Simulation summary

CeNiSn (Pnma) by GGA-PBEsol → PBEsol bandgap without the f bands for the valence state in the Hubbard-I approximation 0.0 eV